DFT results

Al3 Ni1 Ru2 [P4/mmm]
functional: SG4
density of states within about 0.2 eV of the Fermi level: 0.597 states/eV per atom

Mn2Cl2BrI [Cm], Ag substituting for Mn (next to 3 Br and 3 Cl), 1 in 8
functional: r²SCAN+rVV10
substitution energy: 2.88 eV

Ba1 C1 F1(010) surface [C2/m], 8.7 Å thin film
functional: PBEsol+D3
ionization potential: 3.80 eV

N5 Ti6(110) surface [C2/m], 12.8 Å thin film
functional: BEEF-vdW
work function: 3.51 eV

Ge3 Ni2 Sc1 [I4/mmm]
functional: r²SCAN
lattice constant a: 3.940 Å
lattice constant c: 23.93 Å
density: 6.801 g/cm³
mean distance to the nearest neighbour: 2.405 Å
shortest distance between two atoms: 2.275 Å

Fe2 Ni5 Pt2(001) surface [C2/m], 12.5 Å thin film
functional: r²SCAN+rVV10
work function: 5.14 eV

N5 O2 Zr5 [C2/m], neutral V(O) defect, relative to the pure elements, supercell of 36 atoms
functional: r²SCAN
defect formation energy: 6.36 eV

Ta2Si [I4/mcm], Ir substituting for Si, 1 in 8
functional: r²SCAN
density of states within about 0.4 eV of the Fermi level: 0.545 states/eV per atom

Ag1 F1 Ra1 S1(100) surface [P4/nmm], 6.4 Å thin film
functional: TASK
ionization potential: 3.50 eV

Pb1 Se1 Te1 Zn1 [P3m1], two-dimensional (2D) nanosheet, 3L
functional: HSE06+D3
cleavage energy: 0.31 J/m²

Ba2 O8 Zr3(110) surface [C2/m], 5.7 Å thin film
functional: PBEsol
ionization potential: 5.07 eV

Ag2 Ba1 In4 Pd1 [R-3m]
functional: r²SCAN+rVV10
density of states within about 0.4 eV of the Fermi level: 0.384 states/eV per atom

SrIrRh2Ga4 [R-3m], Ba substituting for Sr, 1 in 4
functional: r²SCAN
density of states within about 0.4 eV of the Fermi level: 0.381 states/eV per atom

Rb2PdH4 [I4/mmm], (100) surface, 6.0 Å film
functional: r²SCAN
electron affinity: 1.27 eV

Co3 Ga1 Sc4 [P4/mmm], Zn(Ga) defect, 1 out of 4
functional: PBEsol+DMFT
largest lasting moment of a d shell in the paramagnet: 0.266 μB
largest instantaneous moment of a d shell: 1.429 μB

titanium disulfide (TiS2) [C2/m], two-dimensional (2D) nanosheet, 4L
functional: rVV10
work function: 5.98 eV

Ca3 Sr7 [P-1]
functional: HSE12s
calculated band gap: 0.00 eV

RuPS [P21/c]
functional: PET-OMAD-S (machine-learned potential)
energy of formation: -0.70 eV per atom

barium ruthenate (BaRuO3) [P6_3mc], Fe(Ru) defect, Fe doping level: 25%
functional: r²SCAN
remark: doubtful: the run may have ended in a false, metastable or unconverged electronic or spin state
mean distance from the doped site to its 6 nearest neighbours: 1.896 Å
change in volume per atom: -2.336 %

Mo1 S4 Sn1 [Pmmn]
functional: r²SCAN-L
density of states within about 0.4 eV of the Fermi level: 0.417 states/eV per atom

Al1 Ca4 Sn3(101) surface [I4/mcm], 10.6 Å thin film
functional: PBEsol
surface energy: 0.84 J/m²

CuBC4N4 [P-43m], Ir substituting for Cu, 1 in 4
functional: BLYP
calculated widest gap near the Fermi level: 2.652 eV
calculated gap between filled and empty levels: 2.652 eV

Eu1 Ga1(001) surface [C2/m], 15.7 Å thin film
functional: HISS
remark: doubtful: it includes the strain energy of another functional's geometry
surface energy: 0.44 J/m²

CoCNO2H5Cl2 [C2/c]
functional: rVV10
largest spin moment on one atom: 2.511 μB

Ga5 N3 P2 [R3m], neutral P(Ga) defect (site 3 of 5), relative to the pure elements, supercell of 30 atoms
functional: mBEEF
remark: doubtful: it includes the strain energy of another functional's geometry
defect formation energy: 1.69 eV

Hf2Au3 [P4/nmm]
functional: MACE-MPA-0 (machine-learned potential)
energy of formation: -0.54 eV per atom

tin monoxide (SnO) [Pca2_1], two-dimensional (2D) nanosheet, 2L
functional: vdW-DF
mean electron mass: 0.71 electron masses

Y4Pd2Ag [R-3m], (10-11) surface, 4.2 Å film
functional: r²SCAN
density of states within about 0.2 eV of the Fermi level: 0.963 states/eV per atom

MgYPd4Sn2 [R-3m]
functional: r²SCAN
density of states within about 0.2 eV of the Fermi level: 0.394 states/eV per atom

CuAl5 [P-3m1], Au substituting for Cu, 1 in 4
functional: PBEsol
density of states within about 0.4 eV of the Fermi level: 0.403 states/eV per atom

Cr1 Ni5(101) surface [P4/mmm], 9.5 Å thin film
functional: PBEsol
remark: doubtful: the cells may be in different spin or electronic states, so their differences needn't come from the stated change
surface energy: 2.85 J/m²

InAl3N2As2 [P3m1]
functional: vdW-DF3-opt2
calculated band gap: 0.00 eV